Computed values

A Mn-on-Ga substitution (Mn_Ga) in wurtzite GaN (charge 0, spin 2, about C3v symmetry, nucleus: Ga with 4 N at 1.94 to 1.95 Å, 4.5 Å from the atom with the most spin, mean of 3 alike) was studied in HSE06 (remark: the isotropic part lacks core polarization), where its A_iso(⁶⁹Ga) equals 0.23 MHz and its ⁶⁹Ga anisotropic hyperfine parameter b (A∥ = a + 2b) equals 0.21 MHz.